We ran optB88-vdW on orthorhombic Cu2HgSnSe2Te2 (space group Fmm2, #42) (uniaxial strain ∥ [010]: -1%) and found that its density of states within about 0.2 eV of the Fermi level is 0.131 states/eV per atom, its energy relative to the unstrained cell is 0.346 meV/atom and its uniaxial stress, positive in tension is -0.436 GPa.

When Al (space group Pm-3n) is calculated with DFT-PBEsol, the density of states within about 0.2 eV of the Fermi level is 0.393 states/eV per atom.

We ran hybrid DFT (HSE06) on monoclinic ScSi2 (space group P2_1/m, #11) (at the lattice parameters of TiSi2) and found that its density of states within about 0.2 eV of the Fermi level is 0.272 states/eV per atom.

We ran vdW-DF-C09 on trigonal BaIrSiO6 (space group P312, #149) (uniaxial strain ∥ [11-20]: +2%) and found that its density of states within about 0.2 eV of the Fermi level is 0.661 states/eV per atom, its spin polarisation near the Fermi level is 27.67 % and its largest spin moment on one atom is 0.603 μB.

We ran vdW-DF-C09 on AgInSeTe (space group R3m) and found that its density of states within about 0.2 eV of the Fermi level is 0.065 states/eV per atom.

When NiTe (space group Cmcm) is calculated with hybrid DFT (HSE06), the density of states within about 0.2 eV of the Fermi level is 0.407 states/eV per atom and the mean Fermi velocity is 5.908 10⁵ m/s.

We ran hybrid DFT (HSE06) on tetragonal Hf3Cu2 (space group I4/mmm, #139) (at 4 gigapascals) and found that its density of states within about 0.2 eV of the Fermi level is 0.527 states/eV per atom.

We ran MS0 on BaLaPd2P2 (space group P-3m1) (at 3 GPa) and found that its density of states within about 0.2 eV of the Fermi level is 0.243 states/eV per atom.